DFT results

We ran DFT (LDA) on Zn$_2$Co$_2$N (zinc cobalt nitride) in No. 123 (remark: doubtful: it includes the strain energy of another functional's geometry) and found that its ΔH$_{mix}$ relative to Co$_4$N (Pm$\bar{3}$m) and Zn$_4$N (Pm$\bar{3}$m) is -209.3 meV atom⁻¹.